First-principles data

| Compound | Symmetry | Case | Method | Remark | Specific surface energy [J/m2] | measured |
|---|---|---|---|---|---|---|
| LaRhGeO | P4/nmm | (100) surface, 4.1 Å film | MACE-MPA-0 (machine-learned potential) | - | 1.09 | - |
| Ba2Ag6In | P-3m1 | (10-10) surface, 10.9 Å film | BLYP | doubtful: it includes the strain energy of another functional's geometry | 0.42 | - |
| (010) orthorhombic Ca2PdCuAl4 surface | Amm2, No. 38 | 10.4 Å thick film | HISS | doubtful: it includes the strain energy of another functional's geometry | 1.29 | - |
| (001) orthorhombic Pu2Pt surface | Pnma, No. 62 | 9.2 Å thick film | MACE-MPA-0 (machine-learned potential) | - | 0.95 | - |
| (010) monoclinic Cu2CdSiSSe3 surface | Cm, No. 8 | 8.0 Å thick film | HSE06 | - | 0.45 | - |
| (001) monoclinic WInO4 surface | P2_1/c, No. 14 | 10.6 Å thick film | HSE06 | doubtful: it includes the strain energy of another functional's geometry | 0.16 | - |
| (10-10) hexagonal Mg3Y2Cu surface | P6_3/mmc, No. 194 | 10.2 Å thick film | SG4 | doubtful: it includes the strain energy of another functional's geometry | 1.02 | - |
| (10-11) rhombohedral Ru4Ir surface | R-3m, No. 166 | 6.9 Å thick film | HSE06 | doubtful: it includes the strain energy of another functional's geometry | 3.27 | - |
| MgTi4Rh5 | P4/mmm | (110) surface, 8.8 Å film | HSE06 | doubtful: it includes the strain energy of another functional's geometry | 1.59 | - |
| (010) monoclinic ordered LiBr0.5I0.5 surface | Cm, No. 8 | 8.6 Å thick film | r2SCAN+D3(BJ)-ATM | doubtful: it includes the strain energy of another functional's geometry | 0.24 | - |
| Rb3CrH6 | Fm-3m | (110) surface, 6.2 Å film | r2SCAN+rVV10 | doubtful: it includes the strain energy of another functional's geometry | 0.38 | - |
| (110) cubic WCrFeAl surface | F-43m, No. 216 | 6.2 Å thick film | HSEsol | doubtful: it includes the strain energy of another functional's geometry | 1.78 | - |
| Cu8In | I4/mmm | (110) surface, 11.0 Å film | HSE06 | doubtful: it includes the strain energy of another functional's geometry | 1.48 | - |
| (11-20) trigonal SrGa2Si2 surface | P-3m1, No. 164 | 6.3 Å thick film | HSE06 | doubtful: it includes the strain energy of another functional's geometry | 0.73 | - |
| (100) monoclinic La3Cu2Zn7 surface | C2/m, No. 12 | 8.8 Å thick film | MACE-MPA-0 (machine-learned potential) | - | 0.90 | - |
| (010) orthorhombic La2RuFeSi4 surface | Amm2, No. 38 | 4.2 Å thick film | HSE06 | doubtful: it includes the strain energy of another functional's geometry | 1.79 | - |
| (110) orthorhombic nickel monogermanide surface | - | 7.2 Å thick film | r²SCAN | doubtful: it includes the strain energy of another functional's geometry | 1.70 | - |
| (110) tetragonal Au5Cu4Ge surface | P4/mmm, No. 123 | 4.4 Å thick film | BEEF-vdW | doubtful: it includes the strain energy of another functional's geometry | 0.86 | - |
| (001) orthorhombic Mg5TiIr6 surface | Immm, No. 71 | 6.5 Å thick film | PET-OMAD-S (machine-learned potential) | - | 1.86 | - |
| hexagonal aluminum(III) oxide (Al2O3) | P6_3/mmc, No. 194 | (10-10)-oriented surface, 7.8 Å thick film | r²SCAN | - | 1.61 | Al2O3 (phase not stated): mean surface energy 0.905 J/m² (polycrystal) |
| (110) tetragonal CaSc4Zn5 surface | P4/mmm, No. 123 | 9.5 Å thick film | r2SCAN+rVV10 | doubtful: it includes the strain energy of another functional's geometry | 1.40 | - |
| ZnAl4As4Se | R3m | (11-20) surface, 4.0 Å film | MACE-MPA-0+D3(BJ) (machine-learned potential) | - | 0.77 | - |
| Ir3Sn4 | R-3m | (10-11) surface, 3.6 Å film | HISS | doubtful: it includes the strain energy of another functional's geometry | 1.20 | - |
| (010) monoclinic Hf3WC4 surface | C2/m, No. 12 | 6.4 Å thick film | r²SCAN | - | 3.31 | - |